Calculated properties

crystal  system  functional  remark  result
an isolated pair of neutral Mg and La atoms  lowest electronic state found, classical scattering by the repulsive part of the potential, Mg striking La at rest, by laboratory energy  scalar-relativistic r2SCAN  not checked against measurements  nuclear stopping cross-section εn at an incident energy of 117 eV 128 eV Å²; nuclear stopping cross-section εn at an incident energy of 352 eV 210 eV Å²; nuclear stopping cross-section εn at an incident energy of 1175 eV 350 eV Å²; nuclear stopping cross-section εn at an incident energy of 3525 eV 496 eV Å²
pair of neutral Mn and I atoms in vacuum  lowest-lying state found, classical elastic scattering, repulsive part of the interaction, Mn initially at rest, vs. I lab kinetic energy  scalar-relativistic r2SCAN  not checked against measurements  nuclear stopping cross-section εn at an incident energy of 331 eV 642 eV Å²; nuclear stopping cross-section εn at an incident energy of 993 eV 1190 eV Å²; nuclear stopping cross-section εn at an incident energy of 3310 eV 2090 eV Å²; nuclear stopping cross-section εn at an incident energy of 9930 eV 3300 eV Å²
pair of neutral Br and Rb atoms in vacuum  lowest-lying state found, classical elastic scattering, repulsive part of the interaction, Br initially at rest, vs. Rb lab kinetic energy  scalar-relativistic r2SCAN  not checked against measurements  nuclear stopping cross-section εn at an incident energy of 207 eV 510 eV Å²; nuclear stopping cross-section εn at an incident energy of 621 eV 901 eV Å²; nuclear stopping cross-section εn at an incident energy of 2070 eV 1550 eV Å²; nuclear stopping cross-section εn at an incident energy of 6209 eV 2440 eV Å²
an isolated pair of neutral Cd and In atoms  lowest electronic state found, classical scattering by the repulsive part of the potential, Cd striking In at rest, by laboratory energy  scalar-relativistic r2SCAN  not checked against measurements  nuclear stopping cross-section εn at an incident energy of 198 eV 538 eV Å²; nuclear stopping cross-section εn at an incident energy of 594 eV 1050 eV Å²; nuclear stopping cross-section εn at an incident energy of 1979 eV 1950 eV Å²; nuclear stopping cross-section εn at an incident energy of 5937 eV 3200 eV Å²
pair of neutral As and Nb atoms in vacuum  lowest-lying state found, classical elastic scattering, repulsive part of the interaction, As initially at rest, vs. Nb lab kinetic energy  scalar-relativistic r2SCAN  not checked against measurements  nuclear stopping cross-section εn at an incident energy of 224 eV 498 eV Å²; nuclear stopping cross-section εn at an incident energy of 672 eV 925 eV Å²; nuclear stopping cross-section εn at an incident energy of 2240 eV 1640 eV Å²; nuclear stopping cross-section εn at an incident energy of 6720 eV 2650 eV Å²
pair of neutral H and F atoms in vacuum  lowest-lying state found, classical elastic scattering, repulsive part of the interaction, H initially at rest, vs. F lab kinetic energy  scalar-relativistic r2SCAN  not checked against measurements  nuclear stopping cross-section εn at an incident energy of 1985 eV 68.8 eV Å²; nuclear stopping cross-section εn at an incident energy of 5954 eV 88.7 eV Å²; nuclear stopping cross-section εn at an incident energy of 19848 eV 80.3 eV Å²
pair of neutral Ni and Br atoms in vacuum  lowest-lying state found, classical elastic scattering, repulsive part of the interaction, Ni initially at rest, vs. Br lab kinetic energy  scalar-relativistic r2SCAN  not checked against measurements  nuclear stopping cross-section εn at an incident energy of 236 eV 417 eV Å²; nuclear stopping cross-section εn at an incident energy of 708 eV 803 eV Å²; nuclear stopping cross-section εn at an incident energy of 2361 eV 1500 eV Å²; nuclear stopping cross-section εn at an incident energy of 7084 eV 2290 eV Å²
an isolated pair of neutral F and Hg atoms  lowest electronic state found, classical scattering by the repulsive part of the potential, Hg striking F at rest, by laboratory energy  scalar-relativistic r2SCAN  not checked against measurements  nuclear stopping cross-section εn at an incident energy of 1156 eV 615 eV Å²; nuclear stopping cross-section εn at an incident energy of 3468 eV 1120 eV Å²; nuclear stopping cross-section εn at an incident energy of 11558 eV 1940 eV Å²; nuclear stopping cross-section εn at an incident energy of 34675 eV 2850 eV Å²
pair of neutral S and Ni atoms in vacuum  lowest-lying state found, classical elastic scattering, repulsive part of the interaction, Ni initially at rest, vs. S lab kinetic energy  scalar-relativistic r2SCAN  not checked against measurements  nuclear stopping cross-section εn at an incident energy of 155 eV 201 eV Å²; nuclear stopping cross-section εn at an incident energy of 464 eV 371 eV Å²; nuclear stopping cross-section εn at an incident energy of 1546 eV 651 eV Å²; nuclear stopping cross-section εn at an incident energy of 4639 eV 919 eV Å²
pair of neutral Br and Pb atoms in vacuum  lowest-lying state found, classical elastic scattering, repulsive part of the interaction, Br initially at rest, vs. Pb lab kinetic energy  scalar-relativistic r2SCAN  not checked against measurements  nuclear stopping cross-section εn at an incident energy of 359 eV 775 eV Å²; nuclear stopping cross-section εn at an incident energy of 1078 eV 1490 eV Å²; nuclear stopping cross-section εn at an incident energy of 3593 eV 2820 eV Å²; nuclear stopping cross-section εn at an incident energy of 10779 eV 4610 eV Å²
an isolated pair of neutral Ne and Re atoms  lowest electronic state found, classical scattering by the repulsive part of the potential, Re striking Ne at rest, by laboratory energy  scalar-relativistic r2SCAN  not checked against measurements  nuclear stopping cross-section εn at an incident energy of 1023 eV 601 eV Å²; nuclear stopping cross-section εn at an incident energy of 3068 eV 1070 eV Å²; nuclear stopping cross-section εn at an incident energy of 10227 eV 1880 eV Å²; nuclear stopping cross-section εn at an incident energy of 30682 eV 2810 eV Å²
pair of neutral In and I atoms in vacuum  lowest-lying state found, classical elastic scattering, repulsive part of the interaction, I initially at rest, vs. In lab kinetic energy  scalar-relativistic r2SCAN  not checked against measurements  nuclear stopping cross-section εn at an incident energy of 190 eV 538 eV Å²; nuclear stopping cross-section εn at an incident energy of 571 eV 1050 eV Å²; nuclear stopping cross-section εn at an incident energy of 1905 eV 1990 eV Å²; nuclear stopping cross-section εn at an incident energy of 5714 eV 3200 eV Å²